First-principles data

When Bi_S (site 2 of 2) in 4H-zinc sulfide (#186) (1 in 16) is calculated with r2SCAN+rVV10 (remark: doubtful: it includes the strain energy of another functional's geometry), the ΔE_sub is 4.08 eV.
We ran SOGGA on Co_Ni in ZrNiSi2 (#63) (1 in 8) (remark: doubtful: it includes the strain energy of another functional's geometry) and found that its ΔE_sub is -0.07 eV.
We ran SG4 on Ga_Al in MgY2Al (#123) (1 in 8) (remark: doubtful: it includes the strain energy of another functional's geometry) and found that its ΔE_sub is -0.35 eV.
We ran BEEF-vdW on Bi_Sn in SrSn2 (#164) (1 in 18) (remark: doubtful: it includes the strain energy of another functional's geometry) and found that its ΔE_sub is 0.48 eV.
We ran MS-B86bl on Cl_O (site 1 of 2) in paramontroseite vanadium dioxide (1 in 16) (remark: doubtful: it includes the strain energy of another functional's geometry) and found that its ΔE_sub is 2.28 eV.
We ran PET-OMat-S (machine-learned potential) on Fe substituting for W in WAs2 (C2/m) (1 in 12) and found that its ΔE_sub is 0.45 eV.
When Hg_Ga (site 2 of 3) in GaAlO3 (#8) (1 in 9) is calculated with PET-OMat-S (machine-learned potential), the ΔE_sub is 5.11 eV.
We ran r2SCAN+rVV10 on Pd_Pt (14-fold site) in Pt3Ni4Ge4 (#156) (1 in 9) and found that its ΔE_sub is -0.09 eV.
When Pt substituting for Co (next to 4 Co, 4 Ru and 4 Ta) in Ta2Ru3Co3 (P4mm) (1 in 12) is calculated with TM (remark: doubtful: it includes the strain energy of another functional's geometry), the ΔE_sub is -1.01 eV.
We ran r2SCAN on Au_Zn in ZnBF5 (#15) (1 in 4) and found that its ΔE_sub is 5.12 eV.
We ran PBEsol on Li substituting for Ag (6-fold site) in Zr3Ag3S8 (R-3m) (1 in 6) and found that its ΔE_sub is -2.16 eV.
We ran r2SCAN on Ag_Ru in BaRuIn3 (#166) (1 in 7) and found that its ΔE_sub is 1.21 eV.
We ran HSE06 on Bi_Te in Ag2HgGeS3Te (#8) (1 in 4) and found that its ΔE_sub is 1.18 eV.
When P_O in Hf6O (#12) (1 in 4) is calculated with MACE-MPA-0 (machine-learned potential), the ΔE_sub is 4.52 eV.
We ran HSE06 on Hf_La in LaRh2P2 (#67) (1 in 6) and found that its ΔE_sub is 1.89 eV.
When Br substituting for S (next to 1 Hf) in Ba2HfOS3 (Immm) (1 in 15) is calculated with HSE06 (remark: doubtful: it includes the strain energy of another functional's geometry), the ΔE_sub is 0.67 eV.
When Se_P in In3N2P (#9) (1 in 6) is calculated with WC (remark: doubtful: it includes the strain energy of another functional's geometry), the ΔE_sub is -0.45 eV.
When Pb_Ir in double perovskite Ba2LuIrO6 (1 in 4) is calculated with r2SCAN, the ΔE_sub is 0.73 eV.
We ran vdW-DF-cx on Ge_N (site 2 of 2) in orthorhombic zinc silicon nitride (#33) (1 in 16) (remark: doubtful: it includes the strain energy of another functional's geometry) and found that its ΔE_sub is 6.79 eV.
When Pb substituting for In in Ag5In (P-62m) (1 in 6) is calculated with r2SCAN+SOC (remark: doubtful: it includes the strain energy of another functional's geometry), the ΔE_sub is 0.76 eV.
When Cd_Ga (site 1 of 3) in Sr2Pd3AuGa4 (#115) (1 in 16) is calculated with PBEsol, the ΔE_sub is 0.55 eV.
We ran r2SCAN on Ba_K in KAuCdSe2 (#2) (1 in 6) (remark: doubtful: it includes the strain energy of another functional's geometry) and found that its ΔE_sub is -0.46 eV.
When Li_Mn in MnFePt3Ni3 (#115) (1 in 4) is calculated with r2SCAN, the ΔE_sub is 0.46 eV.
When Nb_Zr in ZrNiGa (#189) (1 in 9) is calculated with PET-OMat-S (machine-learned potential), the ΔE_sub is 1.00 eV.